Calculated properties

When orthorhombic Sc6IrAl5 intermetallic (Cmmm) is calculated with r2SCAN meta-GGA, the spectral reflectance R(λ) at 450 nm is 52 %, the spectral reflectance R(λ) at 550 nm is 57 %, the spectral reflectance R(λ) at 633 nm is 59 % and the spectral reflectance R(λ) at 650 nm is 59 %.